hydroxylated monoclinic ZrO2(-111), with 2.3 terminal OH, 2.3 bridging OH and 2.3 H2O per nm², surface Zr atom (bonded to 6 O; 2.1 Å below the surface's top heavy atom; one of 3 alike) by HSE06 ΔSCF on r2SCAN+rVV10 geometries (remark: its lab check passed, but had no case like this; less sure for a transition metal in a compound) => ΔBE(Zr 3d5/2) vs. the substrate peak 0.25 eV